Computed values

PBEsol predicts that AlN in the flat-layer P6_3/mmc-type hexagonal structure (planarity imposed), cation sites 6.25% occupied by Si and 2.08% vacant for charge neutrality (pinned to the wurtzite polymorph's (0001) surface mesh, biaxial in-plane strain of +3%, cation disorder from a single Al<sub>44</sub>Si<sub>3</sub>N<sub>48</sub> SQS) (remark: not checked against measurements) has an energy relative to the wurtzite film of 176.2 meV per formula unit.